Computed values

formula; space group; method; result
Ta4Cu3; P6/mmm; r²SCAN; "Ta 5d projected DOS at the Fermi level (states/eV per Ta atom) 0.84; Cu 3d projected DOS at the Fermi level (states/eV per Cu atom) 0.19"
Pd5Bi3; Cmcm; r²SCAN; "Pd 4d projected DOS at the Fermi level (states/eV per Pd atom) 0.33; Bi 6s projected DOS at the Fermi level (states/eV per Bi atom) 0.090; Bi 6p projected DOS at the Fermi level (states/eV per Bi atom) 0.58"
NbRh2Au; P4/mmm; r²SCAN; "Nb 4d projected DOS at the Fermi level (states/eV per Nb atom) 0.67; Rh 4d projected DOS at the Fermi level (states/eV per Rh atom) 0.16; Au 5d projected DOS at the Fermi level (states/eV per Au atom) 0.072"
Ba5V5O14; P1; r²SCAN+U; "Ba 5d projected DOS at the Fermi level (states/eV per Ba atom) 0.010; V 3d projected DOS at the Fermi level (states/eV per V atom) 0.13; O 2p projected DOS at the Fermi level (states/eV per O atom) 0.019"
PtGa; P63/mmc; r²SCAN; "Pt 5d projected DOS at the Fermi level (states/eV per Pt atom) 0.13; Ga 4s projected DOS at the Fermi level (states/eV per Ga atom) 0.073; Ga 4p projected DOS at the Fermi level (states/eV per Ga atom) 0.21"
BaNiO3-type barium titanium selenide; -; r²SCAN+rVV10; "Ba 5d projected DOS at the Fermi level (states/eV per Ba atom) 0.026; Ti 3d projected DOS at the Fermi level (states/eV per Ti atom) 0.32; Se 4p projected DOS at the Fermi level (states/eV per Se atom) 0.25"
CaPd10P3; Fm-3m; r²SCAN; "Ca 3d projected DOS at the Fermi level (states/eV per Ca atom) 0.086; Pd 4d projected DOS at the Fermi level (states/eV per Pd atom) 0.16; P 3p projected DOS at the Fermi level (states/eV per P atom) 0.21"
ordered NiSb0.5As0.5; Pbcm; r²SCAN; "Ni 3d projected DOS at the Fermi level (states/eV per Ni atom) 0.48; Sb 5s projected DOS at the Fermi level (states/eV per Sb atom) 0.075; Sb 5p projected DOS at the Fermi level (states/eV per Sb atom) 0.30; As 4s projected DOS at the Fermi level (states/eV per As atom) 0.075; As 4p projected DOS at the Fermi level (states/eV per As atom) 0.36"
YbSe4Br6; P-1; r²SCAN+rVV10; "Yb 5d projected DOS at the Fermi level (states/eV per Yb atom) 0.039; Yb 4f projected DOS at the Fermi level (states/eV per Yb atom) 3.18; Se 4p projected DOS at the Fermi level (states/eV per Se atom) 0.22; Br 4p projected DOS at the Fermi level (states/eV per Br atom) 0.20"
AgNiSe3; C2/m; r²SCAN; "Ag 4d projected DOS at the Fermi level (states/eV per Ag atom) 0.062; Ni 3d projected DOS at the Fermi level (states/eV per Ni atom) 0.15; Se 4p projected DOS at the Fermi level (states/eV per Se atom) 0.13"
CrFe3Al2; Cmmm; r²SCAN; "Cr 3d projected DOS at the Fermi level (states/eV per Cr atom) 0.54; Fe 3d projected DOS at the Fermi level (states/eV per Fe atom) 0.87; Al 3p projected DOS at the Fermi level (states/eV per Al atom) 0.16"
ZrTiZn2; P4/mmm; r²SCAN; "Zr 4d projected DOS at the Fermi level (states/eV per Zr atom) 0.30; Ti 3d projected DOS at the Fermi level (states/eV per Ti atom) 0.32; Zn 3d projected DOS at the Fermi level (states/eV per Zn atom) 0.005"
MgCuAg2; I-4m2; r²SCAN; "Cu 3d projected DOS at the Fermi level (states/eV per Cu atom) 0.076; Ag 4d projected DOS at the Fermi level (states/eV per Ag atom) 0.036"
Ca2LaTi2O7; I4/mmm; r²SCAN+U; "Ca 3d projected DOS at the Fermi level (states/eV per Ca atom) 0.011; La 5d projected DOS at the Fermi level (states/eV per La atom) 0.042; La 4f projected DOS at the Fermi level (states/eV per La atom) 0.039; Ti 3d projected DOS at the Fermi level (states/eV per Ti atom) 0.38; O 2p projected DOS at the Fermi level (states/eV per O atom) 0.017"
AgPdTe4; P2/m; r²SCAN+rVV10; "Ag 4d projected DOS at the Fermi level (states/eV per Ag atom) 0.16; Pd 4d projected DOS at the Fermi level (states/eV per Pd atom) 0.18; Te 5s projected DOS at the Fermi level (states/eV per Te atom) 0.024; Te 5p projected DOS at the Fermi level (states/eV per Te atom) 0.55"
RhPtGe2; P2_1/m; r²SCAN; "Rh 4d projected DOS at the Fermi level (states/eV per Rh atom) 0.16; Pt 5d projected DOS at the Fermi level (states/eV per Pt atom) 0.087; Ge 4s projected DOS at the Fermi level (states/eV per Ge atom) 0.023; Ge 4p projected DOS at the Fermi level (states/eV per Ge atom) 0.11"
Pd5InTe; P4/mmm; r²SCAN; "Pd 4d projected DOS at the Fermi level (states/eV per Pd atom) 0.31; In 5s projected DOS at the Fermi level (states/eV per In atom) 0.030; In 5p projected DOS at the Fermi level (states/eV per In atom) 0.33; Te 5s projected DOS at the Fermi level (states/eV per Te atom) 0.085; Te 5p projected DOS at the Fermi level (states/eV per Te atom) 0.51"
Ca2Ni2Sn3; C2/m; r²SCAN; "Ca 3d projected DOS at the Fermi level (states/eV per Ca atom) 0.41; Ni 3d projected DOS at the Fermi level (states/eV per Ni atom) 0.43; Sn 5s projected DOS at the Fermi level (states/eV per Sn atom) 0.040; Sn 5p projected DOS at the Fermi level (states/eV per Sn atom) 0.34"
Ni2IrZn6; P-3m1; r²SCAN; "Ni 3d projected DOS at the Fermi level (states/eV per Ni atom) 0.74; Ir 5d projected DOS at the Fermi level (states/eV per Ir atom) 0.68; Zn 3d projected DOS at the Fermi level (states/eV per Zn atom) 0.011"
Mn2Rh9Cu; P4/mmm; r²SCAN; "Mn 3d projected DOS at the Fermi level (states/eV per Mn atom) 0.60; Rh 4d projected DOS at the Fermi level (states/eV per Rh atom) 1.30; Cu 3d projected DOS at the Fermi level (states/eV per Cu atom) 0.50"
GeNbS2; P63/mmc; r²SCAN; "Ge 4s projected DOS at the Fermi level (states/eV per Ge atom) 0.071; Ge 4p projected DOS at the Fermi level (states/eV per Ge atom) 0.29; Nb 4d projected DOS at the Fermi level (states/eV per Nb atom) 0.57; S 3p projected DOS at the Fermi level (states/eV per S atom) 0.090"
VCo6Zn5; Cmmm; r²SCAN; "V 3d projected DOS at the Fermi level (states/eV per V atom) 0.33; Co 3d projected DOS at the Fermi level (states/eV per Co atom) 0.69; Zn 3d projected DOS at the Fermi level (states/eV per Zn atom) 0.022"
Fe4Au; I4/m; r²SCAN; "Fe 3d projected DOS at the Fermi level (states/eV per Fe atom) 0.56; Au 5d projected DOS at the Fermi level (states/eV per Au atom) 0.15"
Pt5GeSb; P4/mmm; r²SCAN; "Pt 5d projected DOS at the Fermi level (states/eV per Pt atom) 0.39; Ge 4s projected DOS at the Fermi level (states/eV per Ge atom) 0.097; Ge 4p projected DOS at the Fermi level (states/eV per Ge atom) 0.079; Sb 5s projected DOS at the Fermi level (states/eV per Sb atom) 0.095; Sb 5p projected DOS at the Fermi level (states/eV per Sb atom) 0.55"